Crystal; Space group; Case; Method; Longitudinal speed of sound in a polycrystal [km/s]; Transverse speed of sound in a polycrystal [km/s]; Elastic Debye temperature [K]; experiment
Ir7In; Fm-3m; -; DFT (PBEsol); 5.259; 2.946; 399.7; -
potassium tantalate; Pm-3m; -; PET-OMat-S (machine-learned potential); 7.122; 4.212; 589.8; Debye temperature = 594 K (cubic perovskite, from elastic constants, low-temperature limit)
Mo4RhPt; F-43m; -; PET-OMat-S (machine-learned potential); 4.973; 2.151; 287.6; -
HfZrRuCo; F-43m; -; MACE-MPA-0 (machine-learned potential); 4.636; 2.242; 293.4; -
Ni3Mn3Ga2; Pmmm; at the lattice parameters of Ni3Zn3Ga2; DFT (PBEsol); 5.149; 2.716; 392.0; -